DFT results

When Al3NPSb (Cm) is calculated with PBEsol, the volume is 18.4 A^3/atom. We ran r2SCAN+D3(BJ) on As_{Se} in ordered SnS1.5Se0.5 (P3m1) (1 out of 4) and found that its substitutional energy is 1.78 eV. We ran PET-OMat-S (machine-learned potential) on Al2NP (P3m1) and found that its elastic stiffness constant C44 is 53.99 GPa, its Poisson's ratio (Voigt–Reuss–Hill average) is 0.279 and its Vickers hardness HV from an empirical formula is 8.880 GPa. When CoCdSb4 (P21/c) is calculated with WC, the volume is 23.4 A^3/atom. We ran MACE-MPA-0 (machine-learned potential) on Ba4Ge2Se4TeS3 (Pm) and found that its largest normal-mode wavenumber at the simulation cell's Brillouin-zone center is 355.3 cm^-1. When the (10-10) surface of Ga3ScAl2N6 (P31m) (9.8 Å film) is calculated with PBEsol, the ionisation energy is 6.02 eV. We ran PBE+D3(BJ) on a sheet of CdCl2 (cadmium chloride) (R-3m) (3L) and found that its ionisation energy is 7.96 eV. We ran mBJ on Bi_{Ge} (site 1 of 3) in ordered Ge0.75Si0.25O2 (P2) (1 out of 6) (remark: doubtful) and found that its calculated maximum gap around the Fermi energy is 1.395 eV.